Computed values

C$_{14}$H$_8$AuP$_6$O$_2$ (space group P$\bar{1}$, #2) (external pressure of 3 GPa) was studied in rev-vdW-DF2, where its electronic density of states near the Fermi level (within about 0.4 eV) equals 0.089 states/eV per atom.